Y3Al5O12 garnet, point defect La_{Al}, substitutional site 16a, coordination number 6 with O ligands, mean bond length at the site 1.92 Å by r2SCAN meta-GGA -> d_min(La–O), q = +1 2.28 Å, off-center displacement of La (charge state +1) 0.19 Å, d_min(La–O), q = 0 2.31 Å, off-center displacement of La (charge state 0) 0.00 Å
F/NiSi(010) (single adatom, clean surface, Pnma setting with b shortest) by transition-state theory on r2SCAN+rVV10 (remark: this method missed its lab check on barriers; the search for paths was incomplete; probably depends on the cell's size; the thin slab distorts; the surface is metastable, as it has a lower form) -> per-path rate constant for hopping in the direction with the second-lowest barrier at 25 °C 2.5e-24 s⁻¹, per-path rate constant for hopping in the direction with the second-lowest barrier at 100 °C 5.3e-17 s⁻¹, per-path rate constant for hopping in the direction with the second-lowest barrier at 250 °C 1.2e-08 s⁻¹, per-path rate constant for hopping in the direction with the second-lowest barrier at 400 °C 0.00052 s⁻¹
atomic Cl adsorbed on N/Ti-terminated TiN(100) by r2SCAN+rVV10//rev-vdW-DF2 (remark: the same calculation in rev-vdW-DF2 missed its lab check) -> E_ads (negative if bound) -4.20 eV, formation energy w.r.t. HCl(g) + H2(g) -1.93 eV
clean (111) surface of rhodium, surface Rh atom (bonded to 9 Rh, and to Zr of the adsorbate; 0.1 Å below the adsorbate-free surface's top heavy atom) beside intact adsorbed ZrCl4, adsorbed at a surface density of 1.01 × 10¹⁴ per cm² by RPBE ΔSCF on r2SCAN+rVV10 geometries (remark: its lab check passed, but had no case like this) -> Rh 3d5/2 core-electron binding energy (CEBE) from E_F on a scale anchored to one measured line 307.09 eV, binding energy offset of the rhodium 3d5/2 photoemission peak from the substrate's own peak -0.13 eV
He–V pair (neutral atoms, isolated), spin-polarized (unrestricted), lowest state found by scalar-relativistic r2SCAN -> ⟨S²⟩ at 0.05 Å 8.78, ⟨S²⟩ at 0.07 Å 8.77, ⟨S²⟩ at 0.1 Å 8.76, ⟨S²⟩ at 0.125 Å 8.75, ⟨S²⟩ at 0.15 Å 8.75, ⟨S²⟩ at 0.2 Å 8.75
(100)-oriented HfF4 surface, reaction Hf* + 4 F* + 3 CH3OH(g) → Hf vacancy + HfF(OCH3)3(g) + 3 HF(g) at a top Hf atom (originally bonded to 6 F), 1.52 nm² supercell by RPBE//r2SCAN+rVV10 (remark: r2SCAN+rVV10 missed its lab check on which materials etch) -> energy change of the overall reaction per etched atom 2.28 eV
amorphous InGaZnO4 (cooled at 3 K/ps), O atom (bonded to 1 In, 1 Ga and 1 Zn; to 1 In, 1 Ga and 2 Zn without the defect; 3.78 Å from the defect) at interstitial H (charge +1; as a hydroxyl; nearest metals Zn at 2.4 Å, Zn at 2.5 Å, In at 2.7 Å, Ga at 2.7 Å and Zn at 2.8 Å) by LAK on r2SCAN geometries (remark: such values missed their lab check; a learned potential made the glass; includes a lasting rearrangement of the glass) -> ¹⁷O NMR quadrupolar coupling parameter C_Q 3.63 MHz
CaNi2Si2 (I4/mmm, No. 139) by LAK (remark: not checked against measurements) -> resistivity–mean free path product for transport along a, constant-λ approximation 8.74 ×10⁻¹⁶ Ω m², ρλ along the c axis at constant λ 11.5 ×10⁻¹⁶ Ω m², orientation-averaged ρ₀λ figure of merit in the constant-mean-free-path approximation 9.49 ×10⁻¹⁶ Ω m²
second transition state in the aqueous cleavage of the Si-C bond of SiF3-CH3 (a cluster model of a low-k organosilicate) by F⁻ with NH4⁺, 3 further explicit waters, etchant at 1 mol/L, its parts already together, associative path; at this point: Si-O forms by ωB97M-V/SMD//B3LYP-D4 -> Si–C(leaving group) Wiberg bond index 0.77, q_IAO(central Si) 1.92 e, IAO charge on the leaving C -0.92 e, WBI of the forming Si–O bond 0.10
reaction Ir(MeCp)* → Ir* + (MeCp)* on Ir(211) by harmonic transition-state theory on r2SCAN+rVV10//rev-vdW-DF2 (remark: the same calculation in rev-vdW-DF2 missed its lab check on barriers; DFT didn't follow the whole path; the saddle is mainly another motion than the bond's breaking) -> log10(k_1/s⁻¹), forward step, T = 200 °C -2.2, log10(k_1/s⁻¹), forward step, T = 300 °C 0.5, log10(k_1/s⁻¹), forward step, T = 400 °C 2.4, log10 of the reverse rate constant in s⁻¹ at 300 °C, per site at unit coverages 1.3
a free-standing (001) film of 6 cation layers cut from monoclinic (P21/c) HfO2, 2×1 cell, bare by r2SCAN+rVV10 (remark: not checked against measurements; the k-mesh can miss a band edge) -> average ionization potential of the two surfaces 7.40 eV, electron affinity averaged over both surfaces 3.22 eV, computed E_g (counting any surface states) 4.18 eV
reaction Sc(cyclo[C(CH2)CHCHCHCH])(MeCp)2* → Sc(MeCp)2* + cyclo[C(CH2)CHCHCHCH]* on Al/Sc-terminated Al3Sc(111) by harmonic transition-state theory on optB88-vdW//rev-vdW-DF2 (remark: the same calculation in rev-vdW-DF2 missed its lab check on barriers; the path may rise further; the path may not begin at the reactant's pose; only an estimate, as no saddle converged) -> log10 of the reverse rate constant in s⁻¹ at 300 °C, per site at unit coverages 6.2